Computed values

According to r2SCAN, ordered In$_{0.5}$Ga$_{0.25}$Al$_{0.25}$P (Pc) has a clamped-ion dielectric permittivity ε(∞) of 8.83, a lowest optical phonon frequency at Γ of 65 cm⁻¹ and a highest phonon frequency at Γ with the non-analytical term correction of 447 cm⁻¹.
At the r2SCAN level, Hf$_3$F$_{11}$ (C2) shows a clamped-ion dielectric permittivity ε(∞) of 3.26, a wavenumber of the softest optical phonon of 31 cm⁻¹, a highest phonon frequency at Γ with the non-analytical term correction of 681 cm⁻¹, a maximum principal value of the hafnium Born effective charge tensor of 5.97 e and a highest principal index of refraction of 1.89.
According to r2SCAN, K$_2$AuAs (Cmcm) has a clamped-ion dielectric permittivity ε(∞) of 6.39, a lowest optical phonon frequency at Γ of 43 cm⁻¹ and a highest phonon frequency at Γ with the non-analytical term correction of 225 cm⁻¹.
According to r2SCAN, moëloite (Pb$_6$Sb$_6$S$_{17}$) has a clamped-ion dielectric permittivity ε(∞) of 10.32, a lowest optical phonon frequency at Γ of 19 cm⁻¹, a highest phonon frequency at Γ with the non-analytical term correction of 455 cm⁻¹ and a mean infrared-active phonon frequency of 51 cm⁻¹.
At the r2SCAN level, ZrSiO4 (I41/amd) shows a clamped-ion dielectric permittivity ε(∞) of 3.87, a lowest optical phonon frequency at Γ of 138 cm⁻¹, a highest phonon frequency at Γ with the non-analytical term correction of 1100 cm⁻¹ and a mean infrared-active phonon frequency of 313 cm⁻¹. Experimentally, ZrSiO4 (I41/amd) has an electronic permittivity of 3.84 (zircon, at optical frequencies, approximate).
According to r2SCAN, LuSbO$_4$ (C2/c) has a clamped-ion dielectric permittivity ε(∞) of 4.17, a lowest optical phonon frequency at Γ of 106 cm⁻¹, a highest phonon frequency at Γ with the non-analytical term correction of 763 cm⁻¹ and a mean infrared-active phonon frequency of 219 cm⁻¹.
According to HSE06, RbScO$_2$ (P6$_3$/mmc) has a clamped-ion dielectric permittivity ε(∞) of 3.55, a lowest optical phonon frequency at Γ of 68 cm⁻¹ and a highest phonon frequency at Γ with the non-analytical term correction of 611 cm⁻¹.
According to r2SCAN, WSI (F$\bar{4}$3m) has a clamped-ion dielectric permittivity ε(∞) of 8.17, a lowest optical phonon frequency at Γ of 87 cm⁻¹, a highest phonon frequency at Γ with the non-analytical term correction of 435 cm⁻¹ and a polar coupling factor 1/ε(∞) − 1/ε(0) of 0.0037.